Simulation summary

Q: What does r²SCAN give for AlCa4Ge3 (space group No. 25)?
A: The Al–Ge nearest-neighbor distance is 2.57 Å, the minimum Ge–Ge interatomic distance is 2.60 Å and the Ca–Ge nearest-neighbor distance is 3.10 Å.

Q: What does r²SCAN give for Y2Cr3O12 (yttrium chromate(VI)) (space group No. 70)?
A: The Cr–O nearest-neighbor distance is 1.61 Å and the Y–O nearest-neighbor distance is 2.24 Å.

Q: What does r²SCAN give for Rh4CaSr2Sb3 (space group No. 115)?
A: The Rh–Sb nearest-neighbor distance is 2.58 Å, the Ca–Rh nearest-neighbor distance is 2.76 Å and the Sr–Rh nearest-neighbor distance is 3.40 Å.

Task: estimate the r²SCAN+rVV10 result for Ba2As2Se5 (space group No. 9).
Answer: As–Se nearest-neighbor distance 2.33 Å and Ba–Se nearest-neighbor distance 3.31 Å

Task: estimate the r²SCAN result for SnNbTiN (space group No. 187).
Answer: Ti–N nearest-neighbor distance 2.08 Å, Nb–N nearest-neighbor distance 2.21 Å, Ti–Sn nearest-neighbor distance 2.95 Å and Nb–Sn nearest-neighbor distance 2.96 Å

Q: What does r²SCAN give for Al6Fe6Y (space group No. 71)?
A: The minimum Fe–Fe interatomic distance is 2.48 Å, the Fe–Al nearest-neighbor distance is 2.53 Å and the Y–Al nearest-neighbor distance is 2.91 Å.

Q: What does r²SCAN give for Ta5Mo3 (space group P4/mmm)?
A: The Ta–Mo nearest-neighbor distance is 2.76 Å.

Q: What does r²SCAN give for Ga2Pt2FeMnTi2 (space group No. 115)?
A: The Ti–Fe nearest-neighbor distance is 2.62 Å, the Ti–Pt nearest-neighbor distance is 2.62 Å, the Fe–Ga nearest-neighbor distance is 2.64 Å, the Pt–Ga nearest-neighbor distance is 2.64 Å and the Mn–Ga nearest-neighbor distance is 2.68 Å.